DFT results

a-GaZnO (Ga:Zn = 1:2), O atom (bonded to 1 Ga and 2 Zn; 2.01 Å from the defect) at interstitial H (charge +1; as a hydroxyl; nearest metals Ga at 2.4 Å, Zn at 2.5 Å, Zn at 2.6 Å, Zn at 2.8 Å and Ga at 2.9 Å) | r2SCAN (remark: not checked against measurements; a learned potential made the glass; includes a lasting rearrangement of the glass; without the cell's charged background, about 0.2 eV higher per unit of positive charge; with the core hole its sign may differ) | initial-state O 1s binding energy relative to the average for oxygen in the defect-free film: 0.10 eV | initial-state O 1s core-level binding energy shift relative to the same atom in the defect-free structure: 0.25 eV
clean monoclinic HfO₂ (1̄11) surface, reaction InMe3 → InMe2* + Me* (dissociative adsorption), in-plane supercell area of 1.31 nm² | r2SCAN+rVV10 (remark: the saddle may be that of another motion) | ΔZPE (adsorbed reactants → transition state): -0.03 eV | zero-point energy of the transition state relative to that of the isolated reactants: -0.01 eV
reaction SiCl* → Cl* + Si* on Ni-terminated δ-Ni2Si(100) (axes b < a < c) precovered with 3.8 SiCl per nm², in-plane cell area 1.05 nm² | harmonic transition-state theory on r2SCAN+rVV10//rev-vdW-DF2 (remark: the same calculation in rev-vdW-DF2 missed its lab check on clean surfaces' barriers) | log10 of the forward rate constant in s⁻¹ at 200 °C: 4.5 | log10 of the forward rate constant in s⁻¹ at 300 °C: 5.9 | log10 of the forward rate constant in s⁻¹ at 400 °C: 6.9 | log10 of the reverse reaction rate per site in s⁻¹ at unit coverages and 300 °C: 8.0
glassy GaF₃, ligand transfer F* + TiCl4 → Cl* + TiFCl3, which hands Cl to a top Ga atom (originally bonded to 5 F), surface area of 1.39 nm² per cell | HSE06-D3(BJ)//r2SCAN+rVV10 (remark: r2SCAN+rVV10 missed its lab check on barriers; a higher saddle may lie on the way; a lower path may exist; one site of one small amorphous model; the barrier may be largely the molecule's release from another site; the saddle may be that of another motion) | ETS relative to the separated reactants: -1.11 eV | reverse activation energy from the adsorbed products: 0.10 eV
amorphous oxide with a metal composition of In:Ga:Zn = 1:4:1, quenched structure 3, no defects | r2SCAN ΔSCF (remark: such values missed their lab check; a learned potential made the glass) | change in the site-averaged binding-energy spacing ΔEB(O 1s − In 3d) on going from crystalline In₂O₃ to the sample: 0.21 eV | shift in the mean binding-energy separation (O 1s minus Ga 2p) with respect to crystalline β-Ga₂O₃: -0.13 eV | change in the site-averaged binding-energy spacing ΔEB(O 1s − Zn 2p) on going from crystalline ZnO to the sample: -0.22 eV
a-InZnO (In:Zn = 1:2), Zn atom (bonded to 4 O at 1.91 to 2.03 Å), quenched structure 5, no defects | r2SCAN with semicore states (remark: such values missed their lab check; a learned potential made the glass) | C_Q(⁶⁷Zn): -18.6 MHz
NbSi₂ (niobium disilicide) (space group P6₂22), Na dissolved, rich limits from the elemental reference phases or the onset of spontaneous vacancy formation, neglecting secondary compound phases | r2SCAN (remark: not checked against measurements) | activation energy for interstitial diffusion at equilibrium under Nb-rich conditions, referenced to the most stable site: 4.27 eV | activation energy for interstitial diffusion at equilibrium under Si-rich conditions, referenced to the most stable site: 4.01 eV
H at an interstitial site in amorphous In-Sn oxide (In:Sn = 5:1 at. ratio), 155-atom supercell, sample 2 | HSE06 (relaxed in HSE06) + transition-state theory with r2SCAN prefactors (remark: a learned potential made the glass; the activation energy is too high, to judge by measurements on In-Ga-Zn oxides) | Ea from an Arrhenius fit of the defect diffusivity over 100–400 °C, charge state +1: 1.37 eV | lg(D0 / cm² s⁻¹), charge state +1, Arrhenius fit over 100–400 °C: -2.1
otherwise H-passivated 4H-SiC(0001) surface with bilayer-high steps, reaction SiH2Cl* + H* → SiH2* + HCl(g) (elimination from an adsorbed fragment; the group's Cl leaves with the other site's H, and its Si atom bonds to that site) at an atom of a step's edge and a top atom bonded to it (C-SiH2Cl and Si-H), A = 2.62 nm² per surface cell | ωB97M-V//r2SCAN+rVV10 (remark: not checked against measurements; the reference surface relaxed to a lower form) | activation energy barrier (Ea): 3.21 eV
alpha-Al2O3 (space group R-3c), La on Al's site next to interstitial O, charge -2, atom: Al with 6 O at 1.77 to 2.31 Å, 3.9 Å from the defect | HSE06 ΔSCF on r2SCAN geometries (remark: such values missed their lab check, which had only other elements) | Al 2p core-level binding energy shift from the defect-free crystal: -0.68 eV
gas-phase dissociation PtCl2(tmeda) → PtCl(tmeda) + Cl, tmeda: tetramethylethylenediamine | PBE0-D3(BJ)//ωB97X-D3(BJ) (remark: not checked against measurements) | energy required to break the bond at T = 0 K: 4.04 eV
GaSb:Se (F-43m, [Se] = 1.1×10²¹ cm⁻³, 6.25% of the Sb sublattice), ordered array of neutral impurities with -43m local symmetry, at the pure host's r2SCAN+rVV10 lattice parameters | r2SCAN (remark: not checked against measurements) | average distance from Se to its nearest neighbors: 2.606 Å | Se off-center displacement: 0.00 Å | average bond length of the replaced host atom before doping: 2.643 Å
a-GaZnO (Ga:Zn = 1:5), Zn atom (bonded to 4 O; 3.31 Å from the defect) at an O vacancy (charge +2; the missing O was bonded to 1 Ga and 2 Zn; nearest metals Zn at 2.2 Å, Zn at 2.3 Å, Ga at 2.7 Å, Ga at 3.1 Å and Zn at 3.3 Å) | r2SCAN (remark: such values missed their lab check; a learned potential made the glass; includes a lasting rearrangement of the glass) | C_Q(⁶⁷Zn): 46.9 MHz | quadrupole asymmetry parameter η: 0.21
the aqueous cleavage of the Sc-N bond of Sc(OH)F(H2O)-NHSc(OH)2(H2O) (a cluster model of ScN) by HF2⁻, 3 further explicit waters, etchant at 1 mol/L, a path on which the metal first binds the new group | r2SCAN-D4/SMD//B3LYP-D4 (remark: this method missed its lab check; the metal has fewer neighbors than in many solids, so may react far more easily than its film; the metal may hold too few waters; ωB97M-V's barriers on metals are below measured ones; forms with a further bridge, which can be much lower, were left out) | activation free energy at 25 °C (largest rise from the reactants or any earlier minimum): 38.6 kJ mol⁻¹ | base-10 logarithm of the per-bond Eyring rate in s⁻¹ at 25 °C and an etchant concentration of 1 mol L⁻¹: 6.0
c-boron nitride, Pd interstitial defect | r2SCAN with HSE06 band edges (remark: a lower state may be missing; an unsure finite-size correction; such peaks were too low in GaN) | luminescence peak if a centre of charge +2 captures an electron radiatively: 2.25 eV
amorphous oxide with a metal composition of In:Ga:Zn = 2:1:2, O atom (of a hydroxyl; neighbours Ga at 2.00 Å (which has 5 O), In at 2.13 Å (5 O), In at 2.47 Å (5 O); H at 1.000 Å; 1.0 Å from the defect) at interstitial H (charge +1; as a hydroxyl; nearest metals Zn at 2.5 Å, Ga at 2.5 Å, Zn at 2.5 Å, In at 2.7 Å and In at 2.7 Å) | r2SCAN with half a core hole (remark: such values missed their lab check; a learned potential made the glass; includes a lasting rearrangement of the glass) | O K-edge NEXAFS onset shift referenced to the same atom without the defect: 1.63 eV | ΔE_centroid (O K-edge XAS, relative to the same atom without the defect): 1.60 eV